{"compound": "gaseous AsO2I", "system": "name: iododioxoarsenic", "method": "ωB97M-V without VV10//ωB97X-D3(BJ)", "remark": "not checked against measurements", "isotropic static electronic polarizability [Å^3]": 10.4}
{"compound": "gaseous TiCp(NMe2)3", "system": "name: (cyclopentadienyl)tris(dimethylamido)titanium", "method": "ωB97M-V without VV10//ωB97X-D3(BJ)", "remark": "not checked against measurements", "isotropic static electronic polarizability [Å^3]": 29.5}
{"compound": "gaseous IO", "system": "name: iodine monoxide", "method": "ωB97M-V without VV10//ωB97X-D3(BJ)", "remark": "not checked against measurements", "isotropic static electronic polarizability [Å^3]": 5.75}
{"compound": "gaseous SiH3O", "system": "name: siloxy radical", "method": "ωB97M-V without VV10//ωB97X-D3(BJ)", "remark": "not checked against measurements", "isotropic static electronic polarizability [Å^3]": 4.91}
{"compound": "gaseous POF", "system": "name: fluorooxophosphorus", "method": "ωB97M-V without VV10//ωB97X-D3(BJ)", "remark": "not checked against measurements", "isotropic static electronic polarizability [Å^3]": 3.88}
{"compound": "gaseous PtOCl", "system": "name: chlorooxoplatinum", "method": "ωB97M-V without VV10//ωB97X-D3(BJ)", "remark": "not checked against measurements; a ground state's spin is unsure; spin-contaminated", "isotropic static electronic polarizability [Å^3]": 8.30}
{"compound": "gaseous RuHF3", "system": "name: trifluorohydridoruthenium", "method": "ωB97M-V without VV10//ωB97X-D3(BJ)", "remark": "not checked against measurements; a ground state's spin is unsure", "isotropic static electronic polarizability [Å^3]": 5.56}
{"compound": "gaseous Nb(NH2)3", "system": "name: triamidoniobium", "method": "ωB97M-V without VV10//ωB97X-D3(BJ)", "remark": "not checked against measurements", "isotropic static electronic polarizability [Å^3]": 12.0}
{"compound": "gaseous IrI(CO)3", "system": "name: tricarbonyliodoiridium", "method": "ωB97M-V without VV10//ωB97X-D3(BJ)", "remark": "not checked against measurements", "isotropic static electronic polarizability [Å^3]": 17.8}
{"compound": "gaseous BMeI2", "system": "name: diiodo(methyl)borane", "method": "ωB97M-V without VV10//ωB97X-D3(BJ)", "remark": "not checked against measurements", "isotropic static electronic polarizability [Å^3]": 14.4}
{"compound": "gaseous P(NMe2)2", "system": "name: bis(dimethylamido)phosphorus", "method": "ωB97M-V without VV10//ωB97X-D3(BJ)", "remark": "not checked against measurements", "isotropic static electronic polarizability [Å^3]": 15.3}
{"compound": "gaseous TiPhCl3", "system": "name: trichloro(phenyl)titanium", "method": "ωB97M-V without VV10//ωB97X-D3(BJ)", "remark": "not checked against measurements", "isotropic static electronic polarizability [Å^3]": 22.9}
{"compound": "gaseous TaF2(OH)", "system": "name: difluoro(hydroxo)tantalum", "method": "ωB97M-V without VV10//ωB97X-D3(BJ)", "remark": "not checked against measurements", "isotropic static electronic polarizability [Å^3]": 8.19}
{"compound": "gaseous Si(OMe)3(OEt)", "system": "name: ethoxytrimethoxysilane", "method": "ωB97M-V without VV10//ωB97X-D3(BJ)", "remark": "not checked against measurements", "isotropic static electronic polarizability [Å^3]": 14.9}
{"compound": "gaseous FeBr2(CO)2", "system": "name: dibromodicarbonyliron", "method": "ωB97M-V without VV10//ωB97X-D3(BJ)", "remark": "not checked against measurements", "isotropic static electronic polarizability [Å^3]": 15.3}
{"compound": "gaseous SO", "system": "name: sulfur monoxide", "method": "ωB97M-V without VV10//ωB97X-D3(BJ)", "remark": "not checked against measurements", "isotropic static electronic polarizability [Å^3]": 3.48}
{"compound": "gaseous ScF", "system": "name: scandium monofluoride", "method": "ωB97M-V without VV10//ωB97X-D3(BJ)", "remark": "not checked against measurements; spin-contaminated", "isotropic static electronic polarizability [Å^3]": 13.6}
{"compound": "gaseous LuI3", "system": "name: lutetium triiodide", "method": "ωB97M-V without VV10//ωB97X-D3(BJ)", "remark": "not checked against measurements", "isotropic static electronic polarizability [Å^3]": 21.3}
{"compound": "gaseous Rh(C2H4)(CO)", "system": "name: carbonyl(ethylene)rhodium", "method": "ωB97M-V without VV10//ωB97X-D3(BJ)", "remark": "not checked against measurements", "isotropic static electronic polarizability [Å^3]": 11.7}
{"compound": "gaseous GeMe2Br", "system": "name: bromodimethylgermanium", "method": "ωB97M-V without VV10//ωB97X-D3(BJ)", "remark": "not checked against measurements", "isotropic static electronic polarizability [Å^3]": 12.4}
{"compound": "gaseous PH2Ph", "system": "name: phenylphosphine", "method": "ωB97M-V without VV10//ωB97X-D3(BJ)", "remark": "not checked against measurements", "isotropic static electronic polarizability [Å^3]": 14.5}
{"compound": "gaseous TiF(OH)2", "system": "name: fluorodihydroxotitanium", "method": "ωB97M-V without VV10//ωB97X-D3(BJ)", "remark": "not checked against measurements", "isotropic static electronic polarizability [Å^3]": 6.35}
{"compound": "gaseous RuOCl3", "system": "name: trichlorooxoruthenium", "method": "ωB97M-V without VV10//ωB97X-D3(BJ)", "remark": "not checked against measurements", "isotropic static electronic polarizability [Å^3]": 13.1}
{"compound": "gaseous GeMe3(SMe)", "system": "name: (methanethiolato)trimethylgermane", "method": "ωB97M-V without VV10//ωB97X-D3(BJ)", "remark": "not checked against measurements", "isotropic static electronic polarizability [Å^3]": 15.5}
{"compound": "gaseous ZrCl4(SMe2)", "system": "name: tetrachloro(dimethyl sulfide)zirconium", "method": "ωB97M-V without VV10//ωB97X-D3(BJ)", "remark": "not checked against measurements", "isotropic static electronic polarizability [Å^3]": 21.5}
{"compound": "gaseous As(tBu)Cl2", "system": "name: (tert-butyl)dichloroarsine", "method": "ωB97M-V without VV10//ωB97X-D3(BJ)", "remark": "not checked against measurements", "isotropic static electronic polarizability [Å^3]": 16.3}
{"compound": "gaseous SnHMe2", "system": "name: hydridodimethyltin", "method": "ωB97M-V without VV10//ωB97X-D3(BJ)", "remark": "not checked against measurements", "isotropic static electronic polarizability [Å^3]": 10.9}
{"compound": "gaseous SnF3Cl", "system": "name: chlorotrifluorotin", "method": "ωB97M-V without VV10//ωB97X-D3(BJ)", "remark": "not checked against measurements", "isotropic static electronic polarizability [Å^3]": 7.07}
{"compound": "gaseous MoO2ClBr", "system": "name: bromochlorodioxomolybdenum", "method": "ωB97M-V without VV10//ωB97X-D3(BJ)", "remark": "not checked against measurements", "isotropic static electronic polarizability [Å^3]": 11.8}
{"compound": "gaseous SO2H2", "system": "name: dihydridodioxosulfur", "method": "ωB97M-V without VV10//ωB97X-D3(BJ)", "remark": "not checked against measurements", "isotropic static electronic polarizability [Å^3]": 4.32}
{"compound": "gaseous MoCl3(NCMe)", "system": "name: (acetonitrile)trichloromolybdenum", "method": "ωB97M-V without VV10//ωB97X-D3(BJ)", "remark": "not checked against measurements", "isotropic static electronic polarizability [Å^3]": 17.9}
{"compound": "gaseous Mo(CF3)F5", "system": "name: pentafluoro(trifluoromethyl)molybdenum", "method": "ωB97M-V without VV10//ωB97X-D3(BJ)", "remark": "not checked against measurements", "isotropic static electronic polarizability [Å^3]": 9.66}